r2SCAN+rVV10//rev-vdW-DF2 gives the reaction Al(CH3)3Cl* → Al(CH3)2Cl* + CH3* on Al-terminated NiAl(100) (remark: this method puts whole depositions too far uphill; a bond is so stretched that an adsorbate may be little more than its pieces) a ΔE_rxn (species adsorbed separately) of -0.70 eV.